DFT results

GW (G0W0 from PBEsol) run on B2AsSb [P3m1], -2.4% biaxial strain in the (0001) plane finished: calculated band gap = 1.04 eV
DFT (PBE) run on W-Mn compound WMn [Cmmm] finished: atomic volume = 13.9 Å³/atom